Calculated properties

PBEsol ΔSCF on HSE06 geometries gives an O atom (bonded to 4 Al at 1.79 to 2.08 Å; 2.5 Å from the defect's centre; 2.9 Å into the amorphous Al2O3 from the interface) at an O vacancy (charge +2; 3.5 Å into the amorphous Al2O3 from the interface) in a stack of Al2O3-on-germanium system with (001) substrate orientation (remark: atoms' shifts narrowly missed their lab check; one small model of the interface; includes a wider rearrangement of the stack) a ΔBE (O 1s, same atom, with defect minus without) of 2.24 eV, an initial-state O 1s binding energy shift relative to the same atom in the defect-free structure of 2.46 eV and a ΔEB^final(O 1s), screening term only, vs. the same atom without the defect of -0.22 eV.

HSE06 predicts that a Rh substitutional on Si in β-Si3N4 (net charge -1, spin quantum number 1, approx. C1 local symmetry) has a total net spin on nitrogen atoms of 0.63 electrons, a total net spin on rhodium atoms of 1.27 electrons and a total net spin on silicon atoms of 0.10 electrons.

optB88-vdW//rev-vdW-DF2 gives the decomposition of surface-bound CH3CH(CH3)OH to surface-bound CH3CH(CH2)OH and H on Ru(0001) with 4.9 coadsorbed C2H5 per nm² (in-plane cell area 1.02 nm²) (remark: the same calculation in rev-vdW-DF2 missed its lab check on clean surfaces' barriers; the layer has a lower arrangement that the search missed; the search may have missed a lower arrangement of the layer) an Ea from the adsorbed reactant of 0.97 eV and a coverage-induced shift of the transition-state energy from its clean-surface value, both relative to the gas phase of 0.53 eV.

r²SCAN gives an O atom (bonded to 4 In; 3.57 Å from the defect) at an O vacancy (charge 0; the missing O was bonded to 3 In and 1 Zn; nearest metals In at 2.1 Å, Zn at 2.1 Å, In at 2.1 Å, In at 2.4 Å and In at 3.8 Å) in amorphous In-Zn-O with In:Zn = 5:1 (remark: such values missed their lab check; a learned potential made the glass; it may ionize in a larger cell; the sign means little, as η is near 1) a nuclear quadrupole coupling constant C_Q of ¹⁷O of -1.11 MHz and a quadrupolar asymmetry parameter ηQ of 0.91.

r²SCAN gives interstitial Ca in amorphous Al3O3N (+2 charge state, average over supercells) (remark: a learned potential made the glass) a Bader charge of Ca at the start of migration of 1.56 e, a total spin moment at the initial state (IS) of the hop of 0.0 Bohr magnetons, a NN distance of Ca (initial state, IS, of the migration path) of 2.25 Å and a glass strain energy at the initial minimum of the migration path of 2.35 eV.

r2SCAN ΔSCF on r2SCAN+rVV10 geometries predicts that a Sn atom (in C2H7O3Sn; bonded to 3 O, and to 2 O of the surface) of the adsorbed product of the step O-Sn(OMe)3* + H2O → O-Sn(OH)(OMe)2* + MeOH (earlier: Sn(OMe)4 monomer binds at O-H and loses OMe as MeOH) on am-InGaZnO4 with a surface OH concentration of 6.9 per nm² (adsorbate coverage of 0.86 per nm²) (remark: its lab check passed, but had no case like this; one small patch, and a learned potential made the glass; the surface is metastable, as it has a lower form; its calibration, in a metal, may not carry over; the product may have lower forms) has an EB(Sn 3d5/2) (adsorbate-free surface E_vac = 0, calibrated to one experimental line) of 491.77 eV.

TASK on r2SCAN+rVV10 geometries gives a shorted capacitor of wurtzite Al0.67Sc0.33N (0001) on Pt(111) and under Ti(0001) (8 cation planes thick, ordered alloy with zigzag chains of the rarer cation, fcc Pt and hcp Ti strained to fit the film, single domain) (remark: not checked against measurements; an electrode reconstructed; an interface reacted) a ΦBn(P↑) − ΦBn(P↓), averaged over both interfaces of -0.50 eV.

HSE06 ΔSCF on r2SCAN+rVV10 geometries gives a C atom (bonded to O and 2 C, and to O of the surface) of intact adsorbed acetone on bare, unpassivated (-111) surface of the monoclinic polymorph of HfO2 (adsorbate coverage of 0.76 per nm²) (remark: not checked against measurements; a bond of the surface opens) a core-level C 1s binding-energy shift (relative to C bonded to O and 2 C in gaseous acetone) of -1.02 eV.

r²SCAN gives an O atom (neighbours Ga at 1.82 Å (which has 4 O), Ga at 1.90 Å (3 O), Zn at 1.97 Å (4 O); 2.62 Å from the defect) at an O vacancy holding one H (charge +1; as H on metal; the missing O was bonded to 1 Ga and 2 Zn; nearest metals Zn at 1.8 Å, Ga at 1.8 Å, Ga at 2.8 Å, Zn at 2.9 Å and Zn at 3.4 Å) in non-crystalline In–Ga–Zn oxide with [In]:[Ga]:[Zn] = 1:3:6 (remark: such values missed their lab check; a learned potential made the glass) a nuclear quadrupole coupling constant C_Q of ¹⁷O of 4.61 MHz and a quadrupolar asymmetry parameter ηQ of 0.10.

harmonic transition-state theory on r2SCAN+rVV10//rev-vdW-DF2 predicts that the reaction MoO2Cl2* + SiCl3* → MoO2Cl* + SiCl4* on the Si-terminated Mo5Si3(110) surface (remark: the same calculation in rev-vdW-DF2 missed its lab check on barriers) has a common logarithm of the rate constant of the forward reaction in s⁻¹ per site, at 200 °C and unit coverages of 1.7, a common logarithm of the rate constant of the forward reaction in s⁻¹ per site, at 300 °C and unit coverages of 3.7, a common logarithm of the rate constant of the forward reaction in s⁻¹ per site, at 400 °C and unit coverages of 5.1 and a log10 of the site-normalized backward rate constant in s⁻¹ at unit coverages, 300 °C of 9.6.

CCSD(T)//ωB97X-D3(BJ) gives the gas-phase dissociative ionization e⁻ + SiCl2(thf) → SiCl2⁺ + THF + 2 e⁻ (thf: tetrahydrofuran) (remark: not checked against measurements) a thermodynamic energy threshold E_thr at 0 K of 10.44 eV.

HSE06 on r2SCAN geometries gives a Zn atom (neighbours O at 1.96, 1.97 and 2.04 Å; H at 1.59 Å; nearest metal Zn at 3.02 Å; 1.59 Å from the defect) at interstitial H (charge -1; as H on metal; nearest metals Zn at 1.6 Å, Ga at 2.2 Å, Ga at 2.6 Å, Ga at 3.0 Å and Zn at 3.1 Å) in non-crystalline In–Ga–Zn oxide with [In]:[Ga]:[Zn] = 1:1:4 (remark: such values missed their lab check; a learned potential made the glass; usually not the lowest form at this charge; includes a lasting rearrangement of the glass) a ⁶⁷Zn quadrupole coupling C_Q (eQV_zz/h) of -20.8 MHz and a quadrupolar asymmetry parameter ηQ of 0.28.

r2SCAN+rVV10 gives the etch step (*GeH)(*Si)2Si(OH) + HF(g) + H2O(g) → (*GeH)(*Si)SiF(OH) + *SiH + H2O(g) (HF breaking the Si-Si back bond, with H2O as the proton's relay) on Si0.5Ge0.5(100), with OH on each dimer's Si and H on its Ge, on alternate sides of the row (at the Si that starts bonded to O at 1.66, Si at 2.35, Si at 2.36 and Ge at 2.47 Å, whose 2.35 Å bond breaks, 1.22 nm² cell) (remark: one random arrangement of the alloy; other bonds change too) a change in supercell dipole along the outward surface normal, from the pre-reaction surface to the post-reaction surface free of gaseous products of -0.08 e Å.

rev-vdW-DF2 predicts that Si-terminated C49-TiSi2(021) with Pd in place of one Si atom 0.3 Å below the surface (cell axes ordered a < c < b) (remark: this method missed its lab check on pure metals; the real surface would probably be partly covered by its own adatoms) has an E_sub (Pd replacing Si, solid Pd and Si as references) of -0.29 eV and a solute segregation energy (zero at the corresponding site 5.1 Å deep, negative where this site is more stable) of -0.36 eV.

transition-state theory with Eckart tunneling on ωB97M-V//ωB97X-D3(BJ) predicts that the gas-phase silylation Rh(Me-amd)(CO)2 + Si2H6 → Rh(SiH3)(CO)2 + SiH3N(C(CH3)(NCH3))(CH3) (Me-amd: N,N'-dimethylacetamidinate) (remark: not checked against measurements; another path may be far faster) has a log10 P_rxn (per collision, T = 100 °C, high-pressure limit) of -11.8, a log10 P_rxn (per collision, T = 200 °C, high-pressure limit) of -10.5, a log10 P_rxn (per collision, T = 300 °C, high-pressure limit) of -9.7 and a log10 P_rxn (per collision, T = 400 °C, high-pressure limit) of -9.0.

HSE06 on r2SCAN geometries gives an O atom (bonded to 1 Ga and 3 Zn at 1.85 to 2.29 Å) in amorphous Ga-Zn-O with Ga:Zn = 1:5 (no defects, quench #6) (remark: such values missed their lab check; a learned potential made the glass) a nuclear quadrupole coupling constant C_Q of ¹⁷O of 3.45 MHz.

r²SCAN gives AlAs (F-43m) with Te replacing 3.12% of the As atoms (6.8×10²⁰ cm⁻³) (neutral dopants in a periodic supercell, undoped r2SCAN lattice parameters, without SOC) (remark: not checked against measurements) a height of the Fermi level above the conduction band bottom for rigid-band doping of the pure crystal to the same free-electron density of 0.328 eV and a rigid-band density of states at the Fermi level of the undoped host at the same electron concentration of 3.6e+21 per eV per cm³.

PBEsol predicts that the band of the bend of CH bonded to two C (the 6th highest in wavenumber of 9 such; one mode per cell) at the reacting site after the step O-H* + SiPh(OMe)3 → O-SiPh(OMe)2* + MeOH on (0001)-oriented α-Al2O3 with a hydroxylated surface (15.3 bridging OH sites/nm²) (in-plane cell area of 1.4 nm²) (remark: not checked against measurements; the product may have lower forms) has an integrated IR absorption intensity per cell, polarised along the surface normal of 0.5 km/mol.

r²SCAN predicts that a Zn atom (bonded to 4 O; 3.84 Å from the defect) at interstitial H (charge -1; as H on metal; nearest metals Zn at 1.7 Å, Ga at 1.8 Å, In at 2.6 Å, Ga at 3.0 Å and Zn at 3.0 Å) in non-crystalline In–Ga–Zn oxide with [In]:[Ga]:[Zn] = 2:1:3 (remark: not checked against measurements; a learned potential made the glass; usually not the lowest form at this charge; without the cell's charged background, about 0.2 eV higher per unit of positive charge; with the core hole its sign may differ) has a Zn 1s BE shift (initial state only) vs. mean Zn BE of the defect-free film of -0.40 eV and an initial-state chemical shift of the Zn 1s XPS binding energy from the same atom's defect-free value of 0.02 eV.

HSE06 predicts that a C substitutional on N next to a Ca substitutional on Al in AlN (most stable geometry for each charge state) (remark: the pair may not be bound; not checked against measurements) has a lowest diagonal component of the elastic dipole tensor in its principal axes, for charge state -2 and a Fermi level at the valence band edge (positive if it swells the crystal) of 2.4 eV, an elastic dipole P_mid (intermediate eigenvalue, positive for outward expansion of the crystal), charge -2, EF = VBM of 34.9 eV and a maximum principal elastic dipole, charge -2, EF − E_VBM = 0 (positive for expansion) of 34.9 eV.

ωB97M-V/SMD//B3LYP-D4 predicts that the first transition state in the aqueous cleavage of the Si-N bond of Si(OPO(OH)2)(OH)2-NHSiH3 (a cluster model of nitride in phosphoric acid) by HF2⁻ with NH4⁺ (3 further explicit waters, etchant at 1 mol/L, its parts already together, associative path; at this point: Si-F forms and H transfer) has a Si–N(leaving group) Wiberg bond index of 0.52, an intrinsic atomic orbital (IAO) charge on the Si center of 1.90 e, an IAO atomic charge on the departing N atom of -0.96 e and a WBI of the forming Si–F bond of 0.16.

r2SCAN+rVV10 gives the removal of one surface atom as Rh(g) on S-adsorbed Rh(100) (θ = 0.9 S/nm², initially adsorbate-free surface) (surface area of 1.15 nm² per cell) (remark: not checked against measurements; an upper bound; its electronic state is in doubt) an energy required for removal at the least strongly held site found, any ligands being taken from the surface of 6.75 eV.

r2SCAN+rVV10 gives a shorted capacitor of wurtzite Al0.67Sc0.33N (0001) between Mo(110) electrodes (8 cation planes thick, ordered alloy with zigzag chains of the rarer cation, bcc Mo strained to fit the film, single domain, with 1/3 O added for each outermost cation at its top interface, polarized away from the top interface, at the interface that the polarization points away from) (remark: not checked against measurements; an interface reacted) a furthest extent of the film's oxygen beyond its last cation layer towards the electrode of 1.88 Å.

HSE06 predicts that N on O's site in rutile SnO2 (P42/mnm) (net spin 0 μB at charge +5 and 1 μB at charge +4) (remark: it has rearranged away from the named sites; the same atoms are lower as another defect; an unsure charge correction; such energies were too low in their lab check) has a vertical photoluminescence energy for electron capture at charge +5 of 0.91 eV and a vertical photoionization energy for hole emission from charge state +5 of 1.95 eV.

r²SCAN gives the Σ9 (771)/(-5-57)[1-10] asymmetric tilt grain boundary in rock-salt MgO a minimum Mg-Mg distance of 2.58 Å, a d_min(Mg-O) of 1.87 Å and a minimum O-O distance of 2.61 Å.

rev-vdW-DF2 predicts that the transition state for diffusion of H into the TiN(100) surface (weakest-bound H_ads of 7 per cell (9.8 atoms nm⁻²), between its minimum-energy sites on the surface and in the first 2.15 Å below, coadsorbates staying on the surface) (remark: the saddle leads to a state with another adatom moved) has a height h of H above the top atoms of the bare surface of -0.94 Å, a closest hydrogen–titanium contact distance of 1.76 Å, a closest hydrogen–nitrogen contact distance of 2.02 Å, a distance d_H–H to the nearest neighbouring H of the overlayer of 2.45 Å and a net Bader charge of H of -0.39 e.

PBEsol on r2SCAN geometries gives Na substituting for Cu in amorphous Cu50Zr50 (mean value over the sites sampled) (remark: not checked against measurements; a learned potential made the glass) an energy of substitution with Na and Cu chemical potentials taken from the bulk elements of 2.61 eV.

DD-PBE0 on r2SCAN geometries gives interstitial Co in amorphous Y2O3 (charge state +2, EF at midgap, averaged over the lowest-energy site of each cell) (remark: not checked against measurements; a learned potential made the glass; the glass settled further in some cells) an insertion energy relative to an isolated Co atom of -3.76 eV.

r²SCAN predicts that Ag_i migration in Ni2Si (Pnma) (lattice constants ordered as b < a < c) (remark: not checked against measurements; the whole cell distorts, so it may depend on the cell's size) has a migration energy along [010] of 1.50 eV, a migration energy in the (100) plane of 1.75 eV, a migration barrier in all three dimensions of 1.79 eV and a formation energy of the highest transition state for Ag migration, referenced to bulk Ag of 6.30 eV.

r²SCAN gives an O atom (bonded to 1 In, 1 Ga and 2 Zn; 2.57 Å from the defect) at interstitial H (charge -1; as H on metal; nearest metals In at 1.8 Å, Ga at 2.2 Å, Zn at 2.6 Å, Zn at 2.7 Å and Ga at 2.9 Å) in non-crystalline In–Ga–Zn oxide with [In]:[Ga]:[Zn] = 5:1:6 (remark: not checked against measurements; a learned potential made the glass; usually not the lowest form at this charge; without the cell's charged background, about 0.2 eV higher per unit of positive charge; with the core hole its sign may differ) an O 1s BE shift (initial state only) vs. mean O BE of the defect-free film of 0.40 eV and an initial-state chemical shift of the O 1s XPS binding energy from the same atom's defect-free value of -0.09 eV.

HSE06-D3(BJ)//r2SCAN+rVV10 gives the etch step (*O)3SiF + CHF3(g) → (*O)2SiF2 + *OCHF2 (CHF3 breaking the Si-O back bond) on amorphous SiO2 slab carrying 4.1 F atoms per nm² of surface (at the Si atom initially bonded to one F (1.56 Å) and three O (1.61, 1.62, 1.64 Å), 1.64 Å bond cleaved, 1.45 nm² surface cell) (remark: not checked against measurements; one patch of a glass that a learned potential made; one site of one small amorphous model; the surface is metastable, as it has a lower form) an adsorption energy ΔE_ads of the unreacted species (more negative = more strongly bound) of -0.31 eV, an energy of reaction (infinitely separated reactants to product) of -1.26 eV and a ΔE_rxn (separated reactants → product, best site found) of -1.32 eV.

HSE06 predicts that a Cu substitutional on Zn next to a Mg substitutional on Zn in ZnO (charge 0, spin 1/2, about C1 symmetry, nucleus: O with 3 Zn at 1.96 to 1.97 Å and 1 Cu at 1.99 Å, 1.99 Å from the atom with the most spin) has a smallest-magnitude principal value of the ¹⁷O hyperfine tensor of -0.58 MHz, an intermediate-magnitude principal value of the ¹⁷O hyperfine tensor of -1.51 MHz, a ¹⁷O principal hyperfine coupling constant (largest in magnitude) of -17.6 MHz and a core-polarisation term of the isotropic ¹⁷O HFCC of 4.09 MHz.